BaPd₄Ge₄(101) surface in No. 87, film 8.3 angstroms in thickness / r2SCAN / mean distance to the nearest neighbour: 2.559 Å / distance between the film's outermost nuclei: 6.917 Å / shortest distance between two atoms: 2.415 Å